{"formula": "H-covered GaP(001)-2×2", "case": "reaction Ga(C2H5)3(g) + H* → Ga(C2H5)2* + C2H6(g) (exchange with a surface group; the molecule's C atom bonds to the surface group's H atom, and the rest of the molecule stays on the surface) at a surface P atom, one H on each dimer, 1.18 nm² cell", "xc": "RPBE//r2SCAN+rVV10", "remark": "not checked against measurements; includes a rearrangement after desorption", "energy of desorption of the gaseous product [eV]": -0.68}
{"formula": "F-terminated Ge(110) with one F per top-layer Ge atom", "case": "etch step (*Ge)GeF3 + Br(g) → *Ge• + GeBrF3(g) (Br• breaking the last Ge-Ge back bond; once the site has reacted with 2 F2), cell area 1.36 nm²", "xc": "HSE06-D3(BJ)//r2SCAN+rVV10", "remark": "not checked against measurements; other bonds change too", "ΔE_des of the gaseous product [eV]": 0.50}
{"formula": "otherwise clean InN(10-10)", "case": "reaction Al(CH3)2* + H* → AlCH3* + CH4(g) (elimination from an adsorbed fragment; the group's CH3 leaves with the other site's H) at two bonded surface atoms (In-H and N-Al(CH3)2), 1.61 nm² cell", "xc": "RPBE//r2SCAN+rVV10", "remark": "not checked against measurements; the surface rearranged as it relaxed", "energy of desorption of the gaseous product [eV]": -0.16}
{"formula": "otherwise bare GaN(10-10) surface under +1.5% biaxial strain", "case": "reaction NH3(g) + CH3* → NH2* + CH4(g) (exchange with a surface group; the molecule's H atom bonds to the surface group's C atom, and the rest of the molecule stays on the surface) at a surface Ga atom, H bonded to a neighbouring N, A = 1.35 nm² per cell", "xc": "r2SCAN+rVV10", "remark": "not checked against measurements; includes a rearrangement after desorption", "energy of desorption of the gaseous product [eV]": -0.13}